Calculated properties

platinum nickel germanide PtNi3Ge4 [Pm]
functional: RPBE
calculated band gap: 0.00 eV

chromium aluminum niobium sulfide Cr2AlNbS6 [R3]
functional: PET-OMat-S (machine-learned potential)
mean atomic volume: 17.9 Å3/atom

InAlPSb [Pmm2], +0.75% biaxial strain in the (010) plane
functional: GW (G0W0 from PBE)
calculated minimum direct band gap: 0.753 eV

InScN2 [P4/mmm]
functional: LDA
remark: doubtful
harmonic average of the effective mass of holes over crystal directions: 0.498 m₀